Calculated properties

| compound | symmetry | theory | remark | energy of mixing from Pt3Ag2 and Pt3Cd2 in the R-3m structure [meV/atom] |
|---|---|---|---|---|
| Pt3CdAg | P2/m, #10 | WC | doubtful: it includes the strain energy of another functional's geometry | -40.25 |